DFT results

1. Pt at the Σ3 (111)[1-10] symmetric tilt grain boundary of bcc Mo, substituting on the most open Mo site, one solute atom per 0.69 nm²: DFT (r2SCAN) (remark: this method missed its lab check) segregation energy from a substitutional site in bulk Mo (negative if bound) -1.47 eV